1. tin dioxide, sheet, +1% in-plane uniaxial strain perpendicular to the shortest lattice vector: GGA-PBE (remark: doubtful) harmonic average of the effective mass of holes over crystal directions 3.629 m_e
2. orthorhombic sodium hydroxide: GGA-PBEsol (remark: doubtful) harmonic average of the effective mass of holes over crystal directions 1.306 m_e